Calculated properties

Within HSE, tetragonal MgMn2Te3 (P4/nmm, No. 129) is found to have a calculated band gap of 2.41 eV.

Within GGA-PBE, tetragonal MgBe2B2N4 (P4/m, No. 83) is found to have a calculated band gap of 3.93 eV.